r2SCAN+D3 gives amorphous As$_{47}$S$_{53}$ (at.%) (remark: a learned potential made the glass) a calculated gap without tail states of 1.96 eV.
HSE06 gives amorphous Ge30As11Si10Te49 (remark: a learned potential made the glass) a calculated gap without tail states of 1.48 eV.
HSE06 predicts that amorphous Ge$_{31}$Se$_{58}$S$_{11}$ (at.%) (remark: a learned potential made the glass) has a calculated gap without tail states of 2.34 eV.
HSE06 predicts that amorphous Ge$_6$As$_{27}$Te$_{54.9}$Se$_{12.1}$ (at.%) (remark: a learned potential made the glass) has a calculated gap without tail states of 1.45 eV.